DFT results

HgCd3S2Se2 (space group R3m) was studied in r2SCAN+rVV10, where its calculated energy band gap equals 0.00 eV. Within HSE12, cubic CuGa7 (space group Fm-3m, #225) is found to have a calculated energy band gap of 0.00 eV. orthorhombic CaLaRu4P4 (space group Cmmm, #65) was studied in PBEsol+DMFT, where its calculated energy band gap equals 0.00 eV. Within HSE, tetragonal BaSr2La (space group P4/mmm, #123) is found to have a calculated energy band gap of 0.00 eV. La2ScGa2 (space group Immm) was studied in HSE, where its calculated energy band gap equals 0.00 eV. orthorhombic LaZrC (space group Pmmn, #59) was studied in HSE12s, where its calculated energy band gap equals 0.00 eV. When FeSe2 (Pnnm) is measured, the band gap is 1.0 eV (orthorhombic). marcasite-type FeSe2 was studied in HSE, where its calculated energy band gap equals 1.63 eV. Within HSE, Rb2LuInI6 (space group Fm-3m) is found to have a calculated energy band gap of 3.14 eV. tetragonal V4NiZn (space group P4/mmm, #123) was studied in GGA-PBEsol, where its calculated energy band gap equals 0.00 eV. monoclinic Cd4SSeTe2 (space group Cm, #8) was studied in HSE, where its calculated energy band gap equals 0.96 eV. Within mBEEF, HgIn2Te3Se (space group Cm) is found to have a calculated energy band gap of 0.79 eV. tetragonal La2O2S (space group I4/mmm, #139) was studied in HSE, where its calculated energy band gap equals 3.87 eV. monoclinic Ti2TaW5 (space group C2/m, #12) was studied in GGA-PBEsol, where its calculated energy band gap equals 0.00 eV. Within r²SCAN, Ti2MoSn (space group Ama2) is found to have a calculated energy band gap of 0.00 eV. AlBNP (space group Pmc21) was studied in r2SCAN0, where its calculated energy band gap equals 2.47 eV. HfZrMn2Fe2P4 (space group C222) was studied in GGA-PBEsol, where its calculated energy band gap equals 0.00 eV.